Calculated properties

InAg9Mg2La2 in C222, No. 21 by r²SCAN => DOS(E_F) 0.49 per eV per atom
Ga4NiCo2Mn in R-3m, No. 166 by r²SCAN => DOS(E_F) 0.30 per eV per atom
Sr4ZnTi3O12 in Im-3m by r²SCAN => DOS(E_F) 0.33 per eV per atom
Ga4Ni3Mg2 in Fmmm, No. 69 by r²SCAN => DOS(E_F) 0.51 per eV per atom